We ran HSE06 on r2SCAN geometries on an In atom (neighbours O at 2.03, 2.10, 2.13 and 2.18 Å; H at 1.94 Å; nearest metal In at 3.21 Å; 1.94 Å from the defect) at an O vacancy holding one H (charge -1; as H on metal; the missing O was bonded to 3 In and 1 Zn; nearest metals In at 1.7 Å, Zn at 2.0 Å, In at 2.5 Å, In at 2.7 Å and In at 2.8 Å) in amorphous InGaZnO4 of low density (5.53 g/cm³) (remark: such values missed their lab check, which had only other elements; a learned potential made the glass; it may ionize in a larger cell; metals trap two of the electrons, and in HSE06 such forms are almost never as stable as charge +1) and found that its C_Q(¹¹⁵In) is 226 MHz and its asymmetry η_Q of the quadrupole coupling tensor is 0.66. When SiF4 adsorbed on bare monoclinic HfO2(-111) (coverage 0.76 per nm², reacted: split into SiF3 (on Hf and O) and F (on Hf), 1 Si-F bond opened) is calculated with rev-vdW-DF2//r2SCAN+rVV10 (remark: not checked against measurements; other products may be lower), the ΔE_ads, reactive, from the gas phase (exothermic < 0) is -1.98 eV. When wurtzite Zn0.67Mg0.33O with 8.33% of the anions replaced by Se (zero stress, one Zn32Mg16O44Se4 special quasirandom structure (SQS), single-domain) is calculated with r2SCAN meta-GGA (remark: the same calculation in r2SCAN+rVV10 missed its lab check), the piezoelectric strain coefficient d33 is 13.0 pm/V, the piezoelectric strain coefficient d31 is -6.0 pm/V, the piezoelectric strain coefficient d15 is -10.5 pm/V and the d33,f (clamped film, along c) is 6.97 pm/V. We ran transition-state theory on rev-vdW-DF2//r2SCAN+rVV10 on the reaction HfCl4 → HfCl3* + Cl* at a full inhibitor layer of dichlorodimethylsilane (bound by SiMe2Cl2 → SiC2H6* + 2 Cl*; 2.0 per nm²), less one molecule per cell, on bare tungsten(110) (A = 1.48 nm², P = 10 Pa) (remark: not checked against measurements; from a constrained structure, not a true saddle; the inhibitors move aside, over an unknown barrier; the product can fall back, so it assumes a further step that takes 1 s; with estimated vibrations) and found that its log10 of the net turnover frequency in s⁻¹ at 150 °C, neglecting competing reactions is -1.8, its log10 of the net turnover frequency in s⁻¹ at 250 °C, neglecting competing reactions is -1.3 and its log10 of the net turnover frequency in s⁻¹ at 350 °C, neglecting competing reactions is -1.0. When CH3C(CH3)NC(CH3)N* → CH3C(CH3)N* + CH3CN* on Co/Si-terminated CoSi(100) is calculated with optB88-vdW//rev-vdW-DF2 (remark: not checked against measurements), the ΔE_r (each adsorbed species calculated separately) is -0.37 eV. When a free-standing (001) film of 5 cation layers cut from antipolar orthorhombic (Pbca) ZrO2 (indexed on a 10.1 × 5.3 × 5.1 Å cell, bare) is calculated with one-shot HSE06 on r2SCAN+rVV10 orbitals and geometries (remark: this method missed its lab check; the k-mesh can miss a band edge), the mean bulk-based ionization potential (IP) of the top and bottom surfaces is 8.00 eV. When an O atom (bonded to 1 In and 2 Ga; 3.95 Å from the defect) at interstitial H (charge -1; as H on metal; nearest metals Zn at 1.7 Å, Zn at 1.7 Å, Zn at 2.4 Å, Zn at 3.1 Å and In at 3.1 Å) in amorphous In-Ga-Zn oxide (In:Ga:Zn = 1:3:2) is calculated with r2SCAN meta-GGA (remark: not checked against measurements; a learned potential made the glass; usually not the lowest form at this charge; without the cell's charged background, about 0.2 eV higher per unit of positive charge; with the core hole its sign may differ), the O 1s BE shift (initial state only) vs. mean O BE of the defect-free film is 0.17 eV and the defect-induced initial-state shift in the O 1s binding energy of the same atom is -0.10 eV. When an isolated pair of neutral Ar and Cr atoms (lowest electronic state found, relative to the separate atoms) is calculated with scalar-relativistic ωB97M-V (remark: not checked against measurements), the E_int at R = 0.2 Å is 8297.4 eV, the E_int at R = 0.25 Å is 5258.2 eV, the E_int at R = 0.3 Å is 3449.4 eV, the E_int at R = 0.35 Å is 2351.8 eV, the E_int at R = 0.4 Å is 1647.7 eV and the E_int at R = 0.45 Å is 1185.5 eV.